Calculated properties

Calculations on tetragonal Sr2RhIr3Sn4 (space group P-4m2) with r²SCAN yield a DOS at the Fermi level of 0.49 per eV per atom.
With r²SCAN, we obtain for orthorhombic Fe2Co3Al (space group Cmmm) a CIE L* of 79, a CIE a* of -2, a color parameter b* of 1 and a CIE 1976 a,b chroma of 2.